Task: estimate the r2SCAN result for Be2KH5 [#183].
Answer: average volume per atom 11 Å^3/atom

Q: What does HSE06 give for CoFe2O4 [P4122]?
A: The average volume per atom is 10 Å^3/atom.

Task: estimate the r2SCAN result for Ba2TaMoO6 [P63/mmc].
Answer: average volume per atom 14 Å^3/atom

Q: What does r2SCAN give for VCoCuBa3O8 [#8]?
A: The formation energy per atom is -2.4 eV per atom.